Simulation summary

crystal	symmetry	case	method	result
MgAg2MnO4	P2/m	neutral Mn vacancy, 32-atom cell	PBEsol+DMFT	max. long-lived d moment (PM state) 2.947 μB; largest instantaneous d-electron local moment 3.166 μB
Ir3NiB3	R-3	-	PBEsol+DMFT	max. long-lived d moment (PM state) 0.051 μB; largest instantaneous d-electron local moment 1.047 μB
CrHfCN	P4/mmm	lead-for-hafnium substitution, sublattice concentration 1/8	PBEsol+DMFT	max. long-lived d moment (PM state) 2.868 μB; largest instantaneous d-electron local moment 3.152 μB
NbPtAu	Cmcm	-	PBEsol+DMFT	max. long-lived d moment (PM state) 0.126 μB; largest instantaneous d-electron local moment 1.739 μB; quasiparticle mass enhancement 1/Z 1.075
BaLa2Co	P-3m1	-	PBEsol+DMFT	max. long-lived d moment (PM state) 0.032 μB; largest instantaneous d-electron local moment 1.375 μB; quasiparticle mass enhancement 1/Z 1.023
Pd4Ag3	I4/mmm	-	PBEsol+DMFT	max. long-lived d moment (PM state) 0.053 μB; largest instantaneous d-electron local moment 0.636 μB; quasiparticle mass enhancement 1/Z 1.099
RhPt3	Pm-3m	-	PBEsol+DMFT	max. long-lived d moment (PM state) 0.263 μB; largest instantaneous d-electron local moment 1.303 μB; quasiparticle mass enhancement 1/Z 1.107
SrIrCoSi2	I-4m2	(100)-oriented surface, thickness t = 6.0 Å	PBEsol+DMFT	max. long-lived d moment (PM state) 0.368 μB; largest instantaneous d-electron local moment 1.417 μB; quasiparticle mass enhancement 1/Z 1.284
CdSiP2	I-42d	Mo substituting for Cd, 1 in 10	PBEsol+DMFT	max. long-lived d moment (PM state) 0.014 μB; largest instantaneous d-electron local moment 1.527 μB
PdGaO2	R-3m	(11-20)-oriented surface, thickness t = 5.9 Å	PBEsol+DMFT	max. long-lived d moment (PM state) 0.330 μB; largest instantaneous d-electron local moment 0.937 μB
WC-type molybdenum mononitride	P-6m2	bromine-for-nitrogen substitution, Br doping level: 5.56%	PBEsol+DMFT	max. long-lived d moment (PM state) 0.111 μB; largest instantaneous d-electron local moment 1.732 μB
Ba3Nb2SnO9	P-3m1	-	PBEsol+DMFT	max. long-lived d moment (PM state) 0.399 μB; largest instantaneous d-electron local moment 1.502 μB; quasiparticle mass enhancement 1/Z 1.415